When Be1 Ge2 P2 in P21 is calculated with r²SCAN+rVV10, the formation energy per atom is -0.23 eV per atom.
We ran r²SCAN+DMFT at 600 K with a fixed double counting, paramagnetic on C1 Fe2 Si1 Y1 in Cmcm (double counting: fixed, bands: r2scan, kelvin: 600) and found that its energy gap from paramagnetic DMFT is 0.0 eV. In the lab, C1 Fe2 Si1 Y1 (Cmcm) shows a band gap of 0 eV (a metal, no gap).
When Ru2 Sb1 V1 in Fm-3m is calculated with r2SCAN, the shear modulus G is 117 GPa and the Young's modulus E is 297 GPa.
When O15 Pd1 Te7 in P1 is calculated with HSE06+D3, the density is 6.27 g/cm^3 and the energy above the lowest-energy combination of other phases is 51 meV atom⁻¹.
When Co1 Hf2 P4 Sr1 in P21/m is calculated with r2SCAN, the atomic volume is 18.9 Å^3/atom.
When Hf3 Mg4 N8 V1 in R-3m (double counting: fixed, bands: pbesol, kelvin: 600) is calculated with PBEsol+DMFT at 600 K with a fixed double counting, the magnetic-ion contribution to the states at the poorer edge of the DMFT gap (0 if there is no gap or a wide band sets it) is 0.00 %.
We ran r²SCAN+rVV10 on W7Sb8 in Pmna (no spin) and found that its density is 10.73 g/cm^3, its atomisation energy per atom is 5.30 eV per atom and its electronic density of states at the Fermi level N(E_F) is 0.40 per eV per atom.
We ran r2SCAN on a Pd1 Si1 V1(001) slab in Pnma and found that its surface energy per unit area is 2.08 J/m^2.